Computed values

With r2SCAN on r2SCAN+rVV10 geometries, we obtain for a Cl atom (bonded to Zn; accepting an H bond from O; one of 2 alike) of intact adsorbed ZnCl2 on hydroxylated α-Al₂O₃(0001) slab carrying 15.3 bridging OH groups per square nanometer of surface (coverage 0.73 per nm²) a Bader charge of Cl (ground state) of -0.66 e, a Bader charge of Cl (with the core hole, counting its charge) of 0.08 e and an adsorbate's gain of Bader electrons with the core hole (which overstates the charge transfer) of 0.15.
Calculations on a Cl atom (bonded to Nb, and to Ru of the surface; one of 2 alike) of intact adsorbed NbCl5 on Ru(0001) (clean surface) (coverage 0.99 per nm²) with r2SCAN on r2SCAN+rVV10 geometries yield a Bader charge of Cl (ground state) of -0.52 e, a Bader charge of Cl (with the core hole, counting its charge) of -0.03 e and an adsorbate's gain of Bader electrons with the core hole (which overstates the charge transfer) of 0.72.